We ran r²SCAN+SOC on Co2FeGa in No. 123 and found that its density of states within about 0.2 eV of the Fermi level is 0.406 states/eV per atom, its largest spin moment on one atom is 2.950 μB and its largest orbital moment on one atom, in size is 0.041 μB.
When GaAl4Sb2N3 in C2 is calculated with PET-OMAD-S (machine-learned potential), the lowest optical phonon at the zone centre (negative if imaginary) is -76.31 cm⁻¹.